First-principles data

crystal; space group; functional; remark; theoretical band gap [eV]
MnW2Te4Se2; P3m1; MS-PBEl; not the ground state; 0.0